First-principles data

DFT-PBEsol run on Li3AlGa2O6 (C2/m) finished: modulus of rigidity (Hill average) = 131.6 GPa, aggregate Young's modulus Y (VRH) = 318.5 GPa, maximum zone-centre vibrational frequency of the computational cell = 714.6 cm⁻¹, ΔH_mix relative to LiGaO2 (P4/mmm) and LiAlO2 (P4/mmm) = 3.360 meV per atom
Stillinger-Weber (force field) run on ordered Zn0.25Cd0.75S0.75Se0.25 (No. 38) finished: modulus of rigidity (Hill average) = 39.37 GPa, aggregate Young's modulus Y (VRH) = 98.23 GPa, maximum zone-centre vibrational frequency of the computational cell = 416.9 cm⁻¹, ΔH_mix relative to Zn4S3Se (Amm2) and Cd4S3Se (Amm2) = 11.69 meV per atom, polycrystalline Poisson's ratio ν (Hill average) = 0.248, longitudinal wave velocity of the polycrystalline aggregate = 4.876 km s⁻¹
PET-MAD-S 1.6 (machine-learned potential) run on ordered Mg0.25Zn0.75SiN2 (No. 1) finished: modulus of rigidity (Hill average) = 119.2 GPa, aggregate Young's modulus Y (VRH) = 296.8 GPa, maximum zone-centre vibrational frequency of the computational cell = 933.3 cm⁻¹, ΔH_mix relative to ZnSiN2 (Pna21) and MgSiN2 (Pna21) = -1.357 meV per atom, polycrystalline Poisson's ratio ν (Hill average) = 0.244, longitudinal wave velocity of the polycrystalline aggregate = 8.895 km s⁻¹
MACE-MPA-0 (machine-learned potential) run on cubic perovskite SrNbO3 (No. 221) finished: modulus of rigidity (Hill average) = 75.73 GPa, aggregate Young's modulus Y (VRH) = 198.2 GPa, C11 = 337.7 GPa, C12 = 89.84 GPa, C44 = 53.85 GPa, polycrystalline Poisson's ratio ν (Hill average) = 0.308
DFT (LDA) run on ordered Ga1.5Al1.5NP2 (No. 8) (remark: doubtful) finished: modulus of rigidity (Hill average) = 51.76 GPa, aggregate Young's modulus Y (VRH) = 133.2 GPa, polycrystalline Poisson's ratio ν (Hill average) = 0.287, empirical-model Hv = 7.816 GPa
PET-OMat-S (machine-learned potential) run on ordered In0.8Al0.2P (No. 160) finished: modulus of rigidity (Hill average) = 33.44 GPa, aggregate Young's modulus Y (VRH) = 85.05 GPa, C11 = 112.4 GPa, C12 = 40.08 GPa, C13 = 32.34 GPa, C33 = 125.0 GPa
PET-OMAD-S+D3(BJ) (machine-learned potential) run on Hf2ZrS6 (No. 12) finished: modulus of rigidity (Hill average) = 32.84 GPa, aggregate Young's modulus Y (VRH) = 80.65 GPa
PET-MAD-S 1.6 (machine-learned potential) run on ordered Hf0.5Zr0.5Si (No. 26) finished: modulus of rigidity (Hill average) = 89.85 GPa, aggregate Young's modulus Y (VRH) = 220.2 GPa
PET-OMAD-S (machine-learned potential) run on Lu2Pt2BiSb (No. 160) finished: modulus of rigidity (Hill average) = 48.92 GPa, aggregate Young's modulus Y (VRH) = 126.2 GPa, C11 = 165.2 GPa, C12 = 67.95 GPa, C13 = 67.20 GPa, C33 = 165.2 GPa
PET-MAD-S 1.6 (machine-learned potential) run on YAuZn4 (No. 191) finished: modulus of rigidity (Hill average) = 44.36 GPa, aggregate Young's modulus Y (VRH) = 114.0 GPa, C11 = 157.7 GPa, C12 = 56.68 GPa, C13 = 59.42 GPa, C33 = 129.8 GPa
MACE-MPA-0 (machine-learned potential) run on NbW3 (No. 123) finished: modulus of rigidity (Hill average) = 126.9 GPa, aggregate Young's modulus Y (VRH) = 337.3 GPa, mixing energy relative to Nb and W in the Im-3m structure = -49.39 meV per atom, polycrystalline Poisson's ratio ν (Hill average) = 0.329, longitudinal wave velocity of the polycrystalline aggregate = 5.546 km s⁻¹, isotropic aggregate V_S = 2.798 km s⁻¹
PET-OMat-S (machine-learned potential) run on YSc2InN4 (No. 119) finished: modulus of rigidity (Hill average) = 112.4 GPa, aggregate Young's modulus Y (VRH) = 275.3 GPa, C11 = 293.8 GPa, C12 = 96.64 GPa, C13 = 105.1 GPa, C33 = 299.9 GPa